When tetrakis(dimethylamido)hafnium adsorbed on a full inhibitor layer of butanethiol (bound by BuSH + OH* → C4H9S* + H2O; 5.2 per nm²) on amorphous InGaZnO4 surface bearing 6.9 OH groups per nm² (1.16 nm² periodic slab model) is calculated with transition-state theory on rev-vdW-DF2//r²SCAN+rVV10 (remark: not checked against measurements; one patch of a glass that a learned potential made; the slab has a lower form; with estimated vibrations), the log10 of the rate constant of molecular desorption in s⁻¹ (150 °C) is 12.5.
When an O atom (bonded to 1 In and 3 Zn; 3.87 Å from the defect) at interstitial H (charge +1; as a hydroxyl; nearest metals Zn at 2.2 Å, Zn at 2.4 Å, Zn at 2.4 Å, Ga at 2.6 Å and Zn at 2.8 Å) in amorphous In-Ga-Zn oxide (In:Ga:Zn = 1:3:6) is calculated with r2SCAN (remark: not checked against measurements; a learned potential made the glass; includes a lasting rearrangement of the glass; without the cell's charged background, about 0.2 eV higher per unit of positive charge; with the core hole its sign may differ), the initial-state O 1s binding-energy shift (relative to its element's mean in the defect-free film) is -0.20 eV and the initial-state O 1s binding-energy shift (relative to the same atom without the defect) is 0.02 eV.
When the IrCl3⁺ + OH + 2e⁻ channel in electron ionization of gas-phase IrCl3(OH) is calculated with B2GP-PLYP-D3(BJ)//ωB97X-D3(BJ) (remark: not checked against measurements; a ground state's spin is unsure), the thermochemical threshold energy at 0 K is 11.79 eV.
We ran transition-state theory on rev-vdW-DF2//r²SCAN+rVV10 on the reaction [CH3O3S]* + Ru(tmm)(CO)3 → [CH3O3S]Ru(tmm)(CO)2* + CO (Ru(tmm)(CO)3 = tricarbonyl(trimethylenemethane)ruthenium) at a full inhibitor layer of methanesulfonic acid (bound by MeSO3H + OH* → CH3SO3* + H2O; 3.4 per nm²), less one molecule per cell, on amorphous SiO2 surface bearing 4.1 OH groups per nm² (supercell area 1.45 nm², p_gas = 10 Pa) (remark: not checked against measurements; an unconfirmed saddle; one patch of a glass that a learned potential made; the slab has a lower form; with estimated vibrations) and found that its log10 of the rate constant of the reaction from the adsorbed state in s⁻¹ (250 °C) is -7.2.
We ran HISS on vanadium on the Si site in beta-Si3N4 (space group P6_3/m) (overall spin moment 2 μB when the defect charge is -1, 3 μB when it is -2) and found that its mass-weighted displacement ΔQ between the charge states (-1/-2) is 1.12 amu^½ Å and its largest displacement of an atom between the charge states (-1/-2) is 0.12 Å.
When the gas-phase ion-pair formation e⁻ + SnH2(vinyl) → SnH(vinyl)⁺ (rearranged) + H⁻ + e⁻ is calculated with CCSD(T)//ωB97X-D3(BJ) (remark: not checked against measurements), the thermochemical threshold energy at 0 K is 7.87 eV.
We ran RPBE ΔSCF on r²SCAN+rVV10 geometries on a surface Ru atom (bonded to 9 Ru, and to O and C of the adsorbate; 1.2 Å below the adsorbate-free surface's top heavy atom; one of 2 alike) beside reacted W(CO)6 (split into C5O5W (on Ru) and CO (on Ru)) on Ru(0001), with a quarter layer of O in hcp hollows (2×2) (coverage 0.99 per nm²) (remark: its lab check passed, but had no case like this; other products may be lower) and found that its core-level Ru 3d5/2 binding energy (from the Fermi level, calibrated to one measured line) is 279.84 eV and its core-level Ru 3d5/2 binding-energy shift (relative to the substrate's own line) is -0.15 eV.
We ran r2SCAN on vacancy-compensated Mg-doped Pca2₁ Hf0.5Zr0.5O2, Mg on 3.12% of cation sites and vacancies on 1.56% of O sites (single-domain (111) epitaxial film at -2% in-plane biaxial strain, single Zr16Hf15MgO63 SQS, 1 ∥ long axis, 3 ∥ polarization defined relative to the fluorite phase) (remark: not checked against measurements) and found that its elastic constant C44 is 87 GPa, its elastic constant C55 is 87 GPa and its elastic constant C66 is 124 GPa.
When a Si dangling bond (backed by three Si, a model of the Pb1 centre) with added NH2 near the interface of Si4O5N2 on Si(001) (1.1 Å into the Si from interface 2) is calculated with HISS (remark: one site in one model; the site was built around H, so may be tight; a lower structure may be missing; not checked against measurements), the binding energy (positive if bound) relative to a free NH2 radical (charge 0 before and after) is 2.99 eV, the binding energy (positive if bound) relative to a free NH2 radical (Fermi level at the VBM of Si) is 2.77 eV, the binding energy (positive if bound) relative to a free NH2 radical (Fermi level at mid-gap of Si) is 2.99 eV and the binding energy (positive if bound) relative to a free NH2 radical (Fermi level at the CBM of Si) is 2.99 eV.
When an O vacancy with added N near the interface of amorphous HfO2 on amorphous InGa3Zn2O8 (0.1 Å into the amorphous HfO2 from interface 2) is calculated with TASK (remark: one site in one model; a metastable level in HSE06; includes a wider rearrangement of the stack; the same calculation in HSE06 missed its lab check), the transition level above valence band of amorphous InGa3Zn2O8 (+3/+2) is 1.55 eV and the transition level above valence band of amorphous InGa3Zn2O8 (+2/+1) is 1.14 eV.
When the gas-phase dissociation GaBr3(thf)⁺ → GaBr2(thf) + Br⁺ (thf: tetrahydrofuran) is calculated with ωB97M-V//ωB97X-D3(BJ) (remark: not checked against measurements), the dissociation energy at 0 K is 6.21 eV.
We ran PBEsol on HSE06 geometries on a vacant Si site paired with P on the Ge site (VSi–PGe) in zinc-blende Si0.5Ge0.5 (space group F-43m) (an ordered alloy, charge -1, spin 1, about C3v symmetry, nucleus: Si with 4 Ge at 2.40 to 2.41 Å, 6.23 Å from the atom with the most spin, mean of 6 alike) (remark: the ground state is unsure) and found that its net spin on the atom (in its Voronoi cell) is 0.018 electrons.
We ran PBEsol on vacancy-compensated Ba-doped Pca2₁ Hf0.5Zr0.5O2, Ba on 3.12% of cation sites and vacancies on 1.56% of O sites (single-domain (111) epitaxial film at -1% in-plane biaxial strain, single Zr16Hf15BaO63 SQS, 1 ∥ long axis, 3 ∥ polarization defined relative to the fluorite phase) (remark: not checked against measurements) and found that its elastic constant C11 is 381 GPa, its elastic constant C22 is 357 GPa, its elastic constant C33 is 353 GPa, its elastic constant C23 is 120 GPa, its elastic constant C13 is 120 GPa and its elastic constant C12 is 150 GPa.
When substitutional Cl on the O site in amorphous In-Zn-O (In:Zn = 1:3) (site: O, original first shell: 3 Zn at 1.98/2.03/2.04 Å + 1 In at 2.06 Å) is calculated with DD-PBE0 (remark: a learned potential made the glass; not checked against measurements; one site in one model; the ion has left its site, so it's more like an interstitial near a neutral vacancy), the transition level below conduction band (+1/-1) is -0.40 eV.
We ran harmonic transition-state theory on rev-vdW-DF2 on the reaction Al(CH3)F2* → Al(CH3)F* + F* on Mo(110) (remark: this method missed its lab check on barriers) and found that its log10 of the forward rate constant in s⁻¹ (200 °C) is 7.2, its log10 of the forward rate constant in s⁻¹ (300 °C) is 8.2, its log10 of the forward rate constant in s⁻¹ (400 °C) is 9.0, its log10 of the backward rate constant in s⁻¹ (300 °C, per site at unit coverages) is 11.8 and its log10 of the reaction probability per collision from the gas (300 °C) is 0.0.
When Mg-doped wurtzite ZnO with Mg on 50% of cation sites (fully relaxed, single Zn24Mg24O48 SQS) is calculated with r2SCAN (remark: not checked against measurements), the lattice constant a is 3.254 Å and the lattice constant c is 5.151 Å.
We ran scalar-relativistic PBE0 on the Zr–Mo pair (neutral atoms, isolated) (lowest electronic state found, head-on collision, vs. center-of-mass energy) (remark: not checked against measurements) and found that its distance of closest approach (at 1000 eV) is 0.661 Å and its distance of closest approach (at 3000 eV) is 0.4702 Å.
When the reaction MoO2N* → MoO2* + N* on Mo/N-terminated β-Mo2N(001) is calculated with harmonic transition-state theory on optB88-vdW//rev-vdW-DF2 (remark: the same calculation in rev-vdW-DF2 missed its lab check on barriers), the log10 of the forward rate constant in s⁻¹ (200 °C) is 4.4, the log10 of the forward rate constant in s⁻¹ (300 °C) is 6.0, the log10 of the forward rate constant in s⁻¹ (400 °C) is 7.0 and the log10 of the backward rate constant in s⁻¹ (300 °C, per site at unit coverages) is 1.7.
We ran r2SCAN on an O atom (bonded to 4 In; 2.47 Å from the defect) at an O vacancy (charge +2; the missing O was bonded to 2 In and 1 Ga; nearest metals In at 2.4 Å, In at 2.5 Å, Ga at 3.0 Å, In at 3.2 Å and Ga at 3.4 Å) in a-In-Ga-O (cation ratio In:Ga = 3:1) (remark: not checked against measurements; a learned potential made the glass; without the cell's charged background, about 0.2 eV higher per unit of positive charge; with the core hole its sign may differ) and found that its initial-state O 1s binding-energy shift (relative to its element's mean in the defect-free film) is 0.21 eV and its initial-state O 1s binding-energy shift (relative to the same atom without the defect) is 0.31 eV.
We ran r²SCAN + Landauer transport on interstitial O at the asymmetric 52.2° grain boundary (3 -4 0)/(2 -11 10) (Σ75) in fcc Ir (site ranked 42 of 132 from the most stable by a learned potential, 0.9 solute atoms per nm²) (remark: this method missed its lab check on pure metals' clean boundaries) and found that its specific resistance added to the clean boundary's is 0.049 fΩ m², its specific resistance is 0.636 fΩ m², its mean electron reflection probability (incident from the (3 -4 0) grain) is 56.6 %, its mean electron reflection probability (incident from the (2 -11 10) grain) is 56.0 % and its Landauer conductance per area is 0.8849 ×10¹⁵ S/m².
We ran PBEsol on vacancy-compensated La-doped Pca2₁ HfO2, La on 6.25% of cation sites and vacancies on 1.56% of O sites ((001) epitaxial film, +3% biaxial strain, alloy modeled by one Hf30La2O63 SQS) (remark: not checked against measurements) and found that its lattice constant a is 5.417 Å, its lattice constant b is 5.195 Å and its lattice constant c is 5.009 Å.
We ran r²SCAN+rVV10 on one copper atom on free-standing monolayer 1H-MoS2 with one molybdenum vacancy (at the transition state for crossing the sheet) (remark: the saddle is unconfirmed) and found that its deformation energy of the sheet is 0.21 eV.
We ran PBE0-D3(BJ)//ωB97X-D3(BJ) on the gas-phase dissociative electron attachment e⁻ + BClBr → BCl⁻ + Br (remark: not checked against measurements) and found that its thermochemical threshold energy at 0 K is 2.90 eV.
Experiment gives RhTe (P63/mmc) a = 3.99, c = 5.66 Å (NiAs type, X-ray diffraction). We ran r2SCAN on NiAs-type RhTe and found that its lattice constant a is 4.022 Å and its lattice constant c is 5.708 Å.